First-principles data

Formula, Symmetry, Case, Functional, Remark, Result
MnCo5Ga4, R-3m, "(11-20) surface, slab: large", r2SCAN, -, r²SCAN ΔE_ads(C) 1.979 eV; r2SCAN-calculated adsorption energy E_ads for CH3 0.28 eV; atomic carbon adsorption energy minus CH3 adsorption energy from the r²SCAN meta-GGA 1.70 eV
Co2Fe, P4/mmm, (110) surface, r2SCAN, -, r²SCAN ΔE_ads(C) 1.906 eV; r2SCAN-calculated adsorption energy E_ads for CH3 0.25 eV; atomic carbon adsorption energy minus CH3 adsorption energy from the r²SCAN meta-GGA 1.66 eV
SnIn3Co4, R-3m, (11-20) surface, r2SCAN, -, r²SCAN ΔE_ads(C) 2.389 eV; r2SCAN-calculated adsorption energy E_ads for CH3 1.01 eV; atomic carbon adsorption energy minus CH3 adsorption energy from the r²SCAN meta-GGA 1.38 eV
AlTaCo2, Fm-3m, (110) surface, r2SCAN, -, r²SCAN ΔE_ads(C) 0.814 eV; r2SCAN-calculated adsorption energy E_ads for CH3 -0.08 eV; atomic carbon adsorption energy minus CH3 adsorption energy from the r²SCAN meta-GGA 0.89 eV
Al2RhLi, Fm-3m, (111) surface, r2SCAN, -, r²SCAN ΔE_ads(C) 3.145 eV; r2SCAN-calculated adsorption energy E_ads for CH3 0.18 eV; atomic carbon adsorption energy minus CH3 adsorption energy from the r²SCAN meta-GGA 2.96 eV
Al9Co8Ti13, R3m, (10-11) surface, r2SCAN, -, r²SCAN ΔE_ads(C) 0.628 eV; r2SCAN-calculated adsorption energy E_ads for CH3 -0.33 eV; atomic carbon adsorption energy minus CH3 adsorption energy from the r²SCAN meta-GGA 0.96 eV
PdAsSe, P213, (100) surface, r2SCAN, -, r²SCAN ΔE_ads(C) 4.549 eV; r2SCAN-calculated adsorption energy E_ads for CH3 0.44 eV; atomic carbon adsorption energy minus CH3 adsorption energy from the r²SCAN meta-GGA 4.11 eV
Ni5CaSi3, Pnma, "(312) surface, slab: large", r2SCAN, -, r²SCAN ΔE_ads(C) 1.95 eV; r²SCAN ΔE_ads(O) -1.28 eV; r²SCAN adsorption energy difference ΔE_C* − ΔE_O* 3.23 eV
Mo2Ni, I4/mmm, "(001) surface, slab: large", r2SCAN, -, r²SCAN ΔE_ads(C) 0.52 eV; r²SCAN ΔE_ads(O) -1.80 eV; r²SCAN adsorption energy difference ΔE_C* − ΔE_O* 2.32 eV
RhY3, Pnma, "(100) surface, slab: large", r2SCAN, -, r²SCAN ΔE_ads(C) 0.43 eV
cubic NiP2, Pa-3, "(100) surface, slab: large", r2SCAN, -, r²SCAN ΔE_ads(C) 3.44 eV
AlCoLu, Amm2, (100) surface, r2SCAN, -, r²SCAN ΔE_ads(C) 1.868 eV; r2SCAN-calculated adsorption energy E_ads for CH3 0.65 eV; atomic carbon adsorption energy minus CH3 adsorption energy from the r²SCAN meta-GGA 1.22 eV
Ni7Co3, C2/m, (11-2) surface, r2SCAN, -, r²SCAN ΔE_ads(C) 2.503 eV; r2SCAN-calculated adsorption energy E_ads for CH3 0.32 eV; atomic carbon adsorption energy minus CH3 adsorption energy from the r²SCAN meta-GGA 2.18 eV
Ga3Co4Ge, R3, (21-31) surface, r2SCAN, -, r²SCAN ΔE_ads(C) 1.982 eV; r2SCAN-calculated adsorption energy E_ads for CH3 0.51 eV; atomic carbon adsorption energy minus CH3 adsorption energy from the r²SCAN meta-GGA 1.47 eV
MgCoNi, Amm2, (001) surface, r2SCAN, -, r²SCAN ΔE_ads(C) 1.837 eV; r2SCAN-calculated adsorption energy E_ads for CH3 0.20 eV; atomic carbon adsorption energy minus CH3 adsorption energy from the r²SCAN meta-GGA 1.63 eV
Nb3W2Mo4, I4/mmm, slab: large, r2SCAN, +1.00 eV on another face, r²SCAN ΔE_ads(C) 0.50 eV